Calculated properties

ScCl3 in R-3, sheet, 3 layers; r2SCAN+D3(BJ); theoretical min. direct gap: 4.320 eV